Computed values

[r²SCAN] orthorhombic Zr3AuS (space group No. 63): unscreened Drude plasma frequency ħω_p = 2.85 eV, lowest principal unscreened plasma frequency = 1.90 eV, −ε1/ε2 at 633 nm = 0.11, solar absorptance of an opaque sample = 43 %, daylight transmission at 10 nm thickness = 25 %, mean imaginary dielectric constant ε₂ due to interband transitions at wavelengths of 800 to 2500 nm = 35
[r²SCAN] FeCo2SnN (space group P4/mmm): total magnetic moment per atom = 0.21 μB/atom
[r2SCAN shifted to the HSE06 gap with spin–orbit coupling] rhombohedral RbYPo2 (space group No. 166): ordinary refractive index at 589 nm = 3.83, nc(589 nm) = 3.17
[r2SCAN+rVV10 shifted to the HSE06 gap] rhombohedral Li2CdSnBr6 (space group No. 146): refractive index extrapolated to infinite wavelength = 2.09, electronic dielectric constant = 4.39, real part of the complex refractive index at 589 nm = 2.19, static electronic birefringence = 0.023, birefringence (λ = 589 nm) = 0.023, Vd = 14
[r2SCAN+rVV10] tetragonal Sn4TeSe4 (space group No. 87): Re εr at 633 nm wavelength = 21, imaginary part of the dielectric function at 633 nm = 16
[r²SCAN] tetragonal La2Pd3PtZn4 (space group No. 115): spectral reflectance R(λ) at 450 nm = 48 %, spectral reflectance R(λ) at 550 nm = 57 %, spectral reflectance R(λ) at 633 nm = 56 %, spectral reflectance R(λ) at 650 nm = 59 %
[r2SCAN+rVV10 shifted to the HSE06 gap] CsAg2PSe4 (space group I222): calculated energy difference ΔE (absorption onset minus band gap) = 1.03 eV, lowest photon energy with direct absorption coefficient α_dir ≥ 10 μm⁻¹ = 3.30 eV, direct absorption coefficient at 589 nm = 0.20 per μm, η_max of an ideal 0.5 μm thick solar cell (direct transitions only) = 9.3 %
[r2SCAN+rVV10] tetragonal Sr2Ag4SnSb3 (space group No. 115): Re εr at 633 nm wavelength = 6.8, imaginary part of the dielectric function at 633 nm = 11
[r2SCAN+rVV10] orthorhombic Rb2Li2ZrTe4 (space group No. 21): m*h,b = 0.54 m₀, hole eff. mass (c direction) = 0.79 m₀, a-axis hole effective mass = 0.88 m₀
[r²SCAN] MnPd2Cu (space group I4/mmm): plasma energy = 5.15 eV, Fermi velocity vF (rms) = 6.52 ×10⁵ m/s, product of electrical resistivity ρ and carrier mean free path λ = 12.7 ×10⁻¹⁶ Ω m², lowest free-carrier plasma energy = 5.05 eV, largest principal value of ωp = 5.33 eV, ρλ along the most favorable axis = 11.5 ×10⁻¹⁶ Ω m²
[r²SCAN] tetragonal Ti3NbFe4 (space group No. 123): mean net atomic charge of Ti from Bader analysis = 1.21 e, mean net atomic charge of Nb from Bader analysis = 0.77 e, mean net atomic charge of Fe from Bader analysis = -1.10 e
[r²SCAN] PdPt3Zn4 (space group I4/mmm): Re εr at 633 nm wavelength = -5.8, imaginary part of the dielectric function at 633 nm = 14
[r²SCAN] hexagonal La2NiPdAs2 (space group No. 187): L* value = 73, CIELAB a* = -1, CIELAB b* = 9, colour coordinate C* (CIELAB) = 9
[r2SCAN+U] triclinic Ca2CrTa2O8 (space group No. 2): E_form = -3.07 eV per atom
[r2SCAN with spin–orbit coupling] monoclinic Ba5Si2N6 (space group No. 15): spin splitting ΔEVB = 0.00 meV, spin-splitting parameter α of the valence band = 0.00 eV Å, energy separation of the spin-split conduction bands = 0.00 meV, SOC-induced spin-splitting parameter α (conduction band) = 0.00 eV Å
[r2SCAN+rVV10] C26H22O10 (space group P-1): E_form = -0.37 eV per atom